Calculated properties

When Na3BiSe3 (P213) is calculated with PET-OMAD-S (machine-learned potential), the ΔH_f is -0.83 eV atom⁻¹.
We ran DFT-PBE on AlGaMgO4 (R3m) and found that its ΔH_f is -2.38 eV atom⁻¹.
When RhRu₅ (P6̄m2, No. 187) is calculated with SevenNet-0 (machine-learned potential), the ΔH_f is 0.04 eV atom⁻¹.
When CrO₆Os (P4/mbm, No. 127) is calculated with r²SCAN+rVV10 (remark: doubtful: it includes the strain energy of another functional's geometry), the ΔH_f is -1.17 eV atom⁻¹.